Computed values

| crystal | symmetry | system | theory | remark | result |
|---|---|---|---|---|---|
| K2Mg(NH2)4 | P21/c | electrons | HSE06 with spin–orbit coupling | - | 900 K Seebeck coefficient when doped to 1e+18 carriers per cubic centimeter -539 uV/K; 900 K Seebeck coefficient when doped to 1e+19 carriers per cubic centimeter -342 uV/K; 900 K Seebeck coefficient when doped to 1e+20 carriers per cubic centimeter -159 uV/K |
| Mn3YSr2O8 | P4/mmm | calculated at 300 K | r²SCAN+U | metallic, and in good metals electrons carry most of the heat; the lattice part leaves out scattering by electrons, so may be too high | phonon thermal conductivity 4.6 W/mK; k_L (no isotope scattering) 4.6 W/mK; phonon thermal conductivity κ_ph in grains of size 100 nm 3.8 W/mK; thermal diffusivity due to phonons 1.6 mm²/s; ρc_v 2.81 MJ/(m³ K); heat-capacity-weighted anharmonic linewidth-to-frequency ratio in percent 3.8 |
| InAgSiSe4 | I-4 | calculated at 600 K | r²SCAN+rVV10 | - | phonon thermal conductivity 0.96 W/mK; k_L (no isotope scattering) 0.97 W/mK; phonon thermal conductivity κ_ph in grains of size 100 nm 0.71 W/mK; thermal diffusivity due to phonons 0.60 mm²/s; ρc_v 1.60 MJ/(m³ K); heat-capacity-weighted anharmonic linewidth-to-frequency ratio in percent 5.2 |
| Rb2BaU2O7 | I4/mmm | - | r²SCAN+U | has imaginary modes; without LO-TO splitting | highest optical phonon frequency at Γ 692 cm^-1 |
| PS3F | Pc | - | r²SCAN and r²SCAN+rVV10 | - | largest linear electro-optic coefficient 13.5 pm/V; max. electro-optic FOM (n³r) 110 pm/V; maximum electro-optic figure of merit n³r/ε (ε along the field) 22.6 pm/V |
| AlPSe4 | C2/c | - | r²SCAN and r²SCAN+rVV10 | - | static dielectric constant ε_0 6.4 |
| Ag2SrSiSe3S | P1 | - | r²SCAN | - | powder SHG coefficient 4.50 pm/V; maximum SHG coefficient d for parallel pump and harmonic polarizations 7.47 pm/V; Miller's delta 0.026 pm/V |
| In2NiTb | Cmcm | - | r²SCAN | - | upper limit of the phonon spectrum 199 cm^-1; mean phonon frequency 122 cm^-1; Debye characteristic temperature from the first moment of the phonon spectrum 233 K; width of the widest forbidden frequency range between phonon bands 0 cm^-1; phonon zero-point energy E_ZP 22.6 meV atom⁻¹; specific heat capacity at constant volume c_V (T = 298 K) 0.216 J/(g K) |
| Cu2ZnSnS4 | P-42c | - | HSE06 with spin–orbit coupling | - | S_a (undoped, 900 K) -389 uV/K; Seebeck coefficient along c at zero doping and T = 900 K -373 uV/K |
| ZrSrGe2O7 | C2 | - | r²SCAN | - | n for E ∥ (θ = 26° from z, φ = 180° from x) 1.833; n_b 1.849; n for E ∥ (θ = 64° from z, φ = 0° from x) 1.877 |
| Cu4TiS4 | I-42m | - | r²SCAN | signs depend on the cell's orientation | second-harmonic generation coefficient d14 108 pm/V |
| Sr3Si2P4 | C2/c | hole-type charge carriers | r²SCAN with spin–orbit coupling | The undoped crystal's own electrons and holes change the coefficient by 10 μV/K or more up to 10¹⁸ per cm³ at 900 K, and the second set's often at heavier doping and lower temperature too. Those values hang on the gap, and on giving electrons and holes the same relaxation time. r2SCAN usually makes a gap too narrow. HSE06 gives these bands a gap of 1.56 eV | 900 K Seebeck coefficient when doped to 1e+18 carriers per cubic centimeter 651 uV/K; 900 K Seebeck coefficient when doped to 1e+19 carriers per cubic centimeter 525 uV/K; 900 K Seebeck coefficient when doped to 1e+20 carriers per cubic centimeter 328 uV/K; 900 K Seebeck coefficient when doped to 1e+21 carriers per cubic centimeter 140 uV/K |
| ZnCa2TeO6 | R-3 | - | r²SCAN | - | energy above hull (E_hull) 62 meV atom⁻¹; cohesive energy per atom 4.71 eV/atom; density 5.17 g/cm3; energy of formation including the spin-orbit interaction -2.207 eV/atom |
| AlSiSe | R-3m | electrons | r²SCAN with spin–orbit coupling | - | 300 K Seebeck coefficient when doped to 1e+18 carriers per cubic centimeter -548 uV/K; 300 K Seebeck coefficient when doped to 1e+19 carriers per cubic centimeter -350 uV/K; 300 K Seebeck coefficient when doped to 1e+20 carriers per cubic centimeter -163 uV/K; 300 K Seebeck coefficient when doped to 1e+21 carriers per cubic centimeter -39 uV/K |
| ReBa2LiN4 | P21/m | hole-type charge carriers | r²SCAN with spin–orbit coupling | - | 900 K Seebeck coefficient when doped to 1e+18 carriers per cubic centimeter 809 uV/K; 900 K Seebeck coefficient when doped to 1e+19 carriers per cubic centimeter 611 uV/K; 900 K Seebeck coefficient when doped to 1e+20 carriers per cubic centimeter 412 uV/K; 900 K Seebeck coefficient when doped to 1e+21 carriers per cubic centimeter 214 uV/K |
| Sn2In3RhLa3 | P-62m | - | PBEsol with spin–orbit coupling | - | phonon cutoff energy 21 meV |